DFT results

crystal	symmetry	method	remark	energy relative to the composition-weighted average of MoIr₃ and MoPt₃ in their P63/mmc forms [meV atom⁻¹]
Mo2IrPt5	Amm2	DFT-HSE06	doubtful: it includes the strain energy of another functional's geometry	32.13